Simulation summary

The band of the bend of OH bonded to Si (mixed with the Si-O stretch of OH bonded to Si; motion of the slab's own bonds; 2 modes per cell) at the reacting site before the step O-H* + SiMe3(NC4H8) → O-SiMe2(NC4H8)* + CH4 on α-cristobalite SiO2(101) with 4.9 single silanols per nm² (1.6 nm² cell) was studied in r²SCAN+rVV10 (remark: such values missed their lab check in r2SCAN+rVV10), where its harmonic wavenumber (intensity-weighted mean) equals 982 cm-1.